First-principles data

## bare W(110) surface, trimethylamine adsorbed, 1.13 nm² supercell, gas pressure 10 Pa
transition-state theory on r2SCAN+rVV10 results
log10 of the equilibrium fractional coverage by the intact molecule, ignoring reactions (250 °C): -0.2

## bare Ru(0001), tetrakis(dimethylamido)hafnium adsorbed on a full inhibitor layer of bis(dimethylamino)dimethylsilane (bound by SiMe2(NMe2)2 → SiC6H17N2* + ½ H2; 1.9 per nm²), less one molecule per cell,, 1.57 nm² cell, gas at 10 Pa
transition-state theory on rev-vdW-DF2//r2SCAN+rVV10 results
remark: not checked against measurements; with estimated vibrations
log10 of the equilibrium fractional coverage by the intact molecule, ignoring reactions (250 °C): -6.4

## bare Cu(111), methoxo(methyl)bis(methylcyclopentadienyl)hafnium adsorbed on a full inhibitor layer of aniline (bound by aniline → C6H6N* + ½ H2; 5.4 per nm²), 1.48 nm² cell, gas at 10 Pa
transition-state theory on r2SCAN+rVV10 results
remark: not checked against measurements; with estimated vibrations
log10 of the equilibrium fractional coverage by the intact molecule, ignoring reactions (250 °C): -9.9

## amorphous Si3N4 with 4.3 NH2 and 4.3 NH per nm², (ethylcyclopentadienyl)(pyrrolyl)ruthenium adsorbed, 1.16 nm² cell, gas at 10 Pa
transition-state theory on r2SCAN+rVV10 results
remark: not checked against measurements; one patch of a glass that a learned potential made; the slab has a lower form
log10 of the equilibrium fractional coverage by the intact molecule, ignoring reactions (250 °C): -5.8

## a-SiO₂ with an OH site density of 4.1 sites/nm², bis(ethylcyclopentadienyl)ruthenium adsorbed on a full inhibitor layer of 1,2,4-triazole (bound by triazole + OH* → C2H2N3* + H2O; 3.4 per nm²), less one molecule per cell,, 1.45 nm² supercell, gas pressure 10 Pa
transition-state theory on optB88-vdW//r2SCAN+rVV10 results
remark: not checked against measurements; one patch of a glass that a learned potential made; the slab has a lower form; with estimated vibrations
log10 of the equilibrium fractional coverage by the intact molecule, ignoring reactions (250 °C): -3.9

## a-Al₂O₃ with an OH site density of 7.2 sites/nm², Mo(C6H6)2 adsorbed on a full inhibitor layer of acetic acid (bound by AcOH + OH* → C2H3O2* + H2O; 5.4 per nm²), less one molecule per cell,, 1.11 nm² supercell, gas pressure 10 Pa
transition-state theory on rev-vdW-DF2//r2SCAN+rVV10 results
remark: not checked against measurements; a structure isn't fully relaxed; one patch of a glass that a learned potential made; the reference layer relaxed to a lower form; the slab has a lower form; with estimated vibrations
log10 of the equilibrium fractional coverage by the intact molecule, ignoring reactions (250 °C): -7.4

## bare Mo(110), Mo(CO)6 adsorbed on a full inhibitor layer of (dimethylamino)trimethylsilane (bound by SiMe3(NMe2) → SiC5H14N* + ½ H2; 2.0 per nm²), 1.54 nm² cell, gas at 10 Pa
transition-state theory on optB88-vdW//r2SCAN+rVV10 results
remark: not checked against measurements; it binds more strongly between the inhibitors; its electronic state is in doubt; with estimated vibrations
log10 of the equilibrium fractional coverage by the intact molecule, ignoring reactions (250 °C): -9.2

## amorphous Ta2O5 with 4.7 OH per nm², dimethylbis(methylcyclopentadienyl)hafnium adsorbed, 1.27 nm² cell, gas at 10 Pa
transition-state theory on HSE06-D3(BJ)//r2SCAN+rVV10 results
remark: not checked against measurements; one patch of a glass that a learned potential made; the slab has a lower form
log10 of the equilibrium fractional coverage by the intact molecule, ignoring reactions (250 °C): -0.1

## a-HfO₂ with an OH site density of 6.7 sites/nm², (cyclopentadienyl)tris(dimethylamido)hafnium adsorbed on a full inhibitor layer of acetic acid (bound by AcOH + OH* → C2H3O2* + H2O; 6.7 per nm²), less one molecule per cell,, 1.19 nm² supercell, gas pressure 10 Pa
transition-state theory on rev-vdW-DF2//r2SCAN+rVV10 results
remark: not checked against measurements; a better pose may have been missed; one patch of a glass that a learned potential made; with estimated vibrations
log10 of the equilibrium fractional coverage by the intact molecule, ignoring reactions (250 °C): -9.4

## clean (100) surface of TiN, tetrakis(dimethylamido)hafnium adsorbed on a full inhibitor layer of butanethiol (bound by BuSH → C4H9S* + ½ H2; 5.6 per nm²), less one molecule per cell,, 1.78 nm² supercell, gas pressure 10 Pa
transition-state theory on optB88-vdW//r2SCAN+rVV10 results
remark: not checked against measurements; its electronic state is in doubt; the reference layer relaxed to a lower form; with estimated vibrations
log10 of the equilibrium fractional coverage by the intact molecule, ignoring reactions (250 °C): -8.0